thallium oxychloride (space group Pmmn, No. 59) | r2SCAN | crystallographic density D_x: 6.44 g/cm³ | E_hull (compound itself excluded from the hull): 0 meV per atom | E_coh: 2.91 eV per atom
CaScRh3Si (space group R-3m, No. 166) | r2SCAN | crystallographic density D_x: 7.14 g/cm³ | E_hull (compound itself excluded from the hull): 47 meV per atom | E_coh: 5.37 eV per atom | density of states at the Fermi level: 0.51 per eV per atom
orthorhombic barium vanadium sulfide | HSE06+D3 | crystallographic density D_x: 4.40 g/cm³ [expt.: BaVS3 (hexagonal, P63/mmc): density = 4.28 g/cm³ (X-ray diffraction)]
La2NiTiO6 (space group P21/c, No. 14) | r2SCAN+U | crystallographic density D_x: 6.55 g/cm³ | E_hull (compound itself excluded from the hull): -28 meV per atom